[r2SCAN] Ru7C in P-6m2: calculated band gap = 0.00 eV
[r2SCAN] MgTaO3 in P-1, without spin polarization: calculated band gap = 0.76 eV
[HSE06] Ba4IrO7 in C2: calculated band gap = 2.01 eV
[HSE06] Bi2B9S9 in P-3m1: calculated band gap = 0.63 eV
[HSE06+D3] Ag3CuTeS in P21/m: calculated band gap = 0.00 eV
[r²SCANh] KBi2CuS4 in Cmc21: calculated band gap = 1.50 eV
[r²SCAN+rVV10] ZnGeSiO5 in P2/c: calculated band gap = 3.96 eV
[r²SCAN+U] MgMnScO4 in P43: calculated band gap = 2.10 eV
[DD-RSH-CAM with spin-orbit coupling] Ba5(BO3)3Br in C2221: calculated band gap = 7.37 eV
[r²SCAN+rVV10] CuSnSbS4 in Pnma: calculated band gap = 0.24 eV
[HSE06] Rb3NiO2 in P41212: calculated band gap = 2.36 eV
[HSE06] LiHg2GaS4 in I-4: calculated band gap = 2.16 eV
[r2SCAN] MnCrTh2S6 in P21/c: calculated band gap = 0.68 eV
[HSE06] NbO(PO4) in C2/m: calculated band gap = 4.52 eV
[r2SCAN] Na2Ni3TiO6 in C2/m: calculated band gap = 1.85 eV
[r²SCAN+rVV10] TeI2 in I41/amd: calculated band gap = 0.64 eV